Computed values

At the PBEsol level, a (100)-oriented surface of RhCu3 [#139] (7.3 Å thin film) shows a density of states within about 0.2 eV of the Fermi level of 0.867 states/eV per atom.
According to WC, NbW [#65] has a density of states within about 0.2 eV of the Fermi level of 0.644 states/eV per atom and a mean Fermi velocity of 7.330 10⁵ m/s.
At the HSE06 level, a (100)-oriented surface of Cs2NbCl4I2 [#139] (11.6 Å thin film) shows a density of states within about 0.2 eV of the Fermi level of 0.571 states/eV per atom.
According to r²SCAN, a (11-20)-oriented surface of CoAg2Al2 [#160] (4.2 Å thin film) has a density of states within about 0.2 eV of the Fermi level of 0.474 states/eV per atom, a spin polarisation near the Fermi level of 7.80 % and a largest spin moment on one atom of 2.023 μB.
At the HSE06 level, a (101)-oriented surface of V2Sn [#139] (15.2 Å thin film) shows a density of states within about 0.2 eV of the Fermi level of 0.574 states/eV per atom.
According to LDA, AuAgIn [#107] has a density of states within about 0.2 eV of the Fermi level of 0.271 states/eV per atom.
According to HSEsol, a (10-10)-oriented surface of Zr3RhCo2Ga3 [#189] (6.0 Å thin film) has a density of states within about 0.2 eV of the Fermi level of 0.817 states/eV per atom.
At the LDA level, a (11-20)-oriented surface of Y2SnC [#166] (7.2 Å thin film) (remark: doubtful) shows a density of states within about 0.2 eV of the Fermi level of 0.393 states/eV per atom.
At the LDA level, a (100)-oriented surface of La2Ni2Ga [#127] (3.6 Å thin film) (remark: doubtful) shows a density of states within about 0.2 eV of the Fermi level of 0.791 states/eV per atom.
According to PBEsol, Ga2Sn2Bi [#127] has a density of states within about 0.2 eV of the Fermi level of 0.493 states/eV per atom.
At the r²SCAN+SOC level, a (11-20)-oriented surface of YZrN2 [#166] (13.2 Å thin film) shows a density of states within about 0.2 eV of the Fermi level of 0.340 states/eV per atom.
According to r²SCAN, a (11-20)-oriented surface of ZrNb2MoN4 [#156] (7.5 Å thin film) has a density of states within about 0.2 eV of the Fermi level of 0.405 states/eV per atom.
At the HSE06 level, the (11-20) surface of Ba3As [R-3m] (4.6 Å film) shows a density of states within about 0.2 eV of the Fermi level of 0.930 states/eV per atom.
According to vdW-DF3-opt1, a film, in (11-20) orientation, of Ru2Co2NiAl5 (~8 Å thick, indexed on the ordered crystal's axes, outermost Al replaced by Ga) has a density of states within about 0.2 eV of the Fermi level of 0.665 states/eV per atom.
According to PBEsol, the (110) surface of Ta8Mo [I4/mmm] (13.9 Å film) has a density of states within about 0.2 eV of the Fermi level of 1.183 states/eV per atom.
At the r²SCAN+D3(BJ)-ATM level, a (110)-oriented surface of B2 ScZn (4.7 Å thin film) shows a density of states within about 0.2 eV of the Fermi level of 1.619 states/eV per atom.
According to HSE03, a (110)-oriented surface of BaSrIn [#216] (5.8 Å thin film) has a density of states within about 0.2 eV of the Fermi level of 1.525 states/eV per atom.
At the PBEsol level, a (001)-oriented surface of Mg5TiIr6 [#71] (6.5 Å thin film) shows a density of states within about 0.2 eV of the Fermi level of 0.942 states/eV per atom.
At the TM level, a (010)-oriented surface of BaCu2Al [#59] (3.5 Å thin film) (remark: doubtful) shows a density of states within about 0.2 eV of the Fermi level of 0.753 states/eV per atom.
At the HSEsol level, a (110)-oriented surface of Ag3CuAl2 [#99] (8.6 Å thin film) shows a density of states within about 0.2 eV of the Fermi level of 0.254 states/eV per atom.
According to HSE06, a (100)-oriented surface of RhCo8 [#139] (3.7 Å thin film) has a density of states within about 0.2 eV of the Fermi level of 0.204 states/eV per atom, a spin polarisation near the Fermi level of 5.16 % and a largest spin moment on one atom of 2.266 μB.
According to LDA, ZrPd2In [P4/mmm] has a density of states within about 0.2 eV of the Fermi level of 0.621 states/eV per atom and a mean Fermi velocity of 3.654 10⁵ m/s.
According to HSE06, a (110)-oriented surface of Mg3Y2Sc [#123] (7.8 Å thin film) has a density of states within about 0.2 eV of the Fermi level of 0.850 states/eV per atom.
According to r²SCAN+SOC, a (10-10)-oriented surface of Mg3Y3CuZn2 [#189] (12.8 Å thin film) has a density of states within about 0.2 eV of the Fermi level of 0.937 states/eV per atom.
According to PBEsol, the (100) surface of IrZn8 [I4/mmm] (4.1 Å film) has a density of states within about 0.2 eV of the Fermi level of 0.362 states/eV per atom.
According to r²SCAN+rVV10, a (11-20)-oriented surface of Sr2PdCuAs2 [#187] (8.4 Å thin film) has a density of states within about 0.2 eV of the Fermi level of 0.499 states/eV per atom.
According to HSE12s+SOC, a (11-20)-oriented surface of LuPtP [#187] (8.1 Å thin film) has a density of states within about 0.2 eV of the Fermi level of 0.246 states/eV per atom.
According to r²SCAN+rVV10, a (11-20)-oriented surface of BaLaTe2 [#166] (7.0 Å thin film) has a density of states within about 0.2 eV of the Fermi level of 0.506 states/eV per atom.
At the r²SCAN+SOC level, a (110)-oriented surface of Ta5Ru3 [#123] (11.2 Å thin film) shows a density of states within about 0.2 eV of the Fermi level of 0.739 states/eV per atom.
According to HISS, a (101)-oriented surface of Nb3B2 [#127] (4.3 Å thin film) has a density of states within about 0.2 eV of the Fermi level of 0.441 states/eV per atom.
According to r²SCAN, a film, in (110) orientation, of Zr3AlN (≈10 Å thick, Al → In substitution at the outermost Al sites) has a density of states within about 0.2 eV of the Fermi level of 0.776 states/eV per atom.
According to r²SCAN+SOC, NbSn2 [I4/mmm] has a density of states within about 0.2 eV of the Fermi level of 0.363 states/eV per atom and a mean Fermi velocity of 6.150 10⁵ m/s.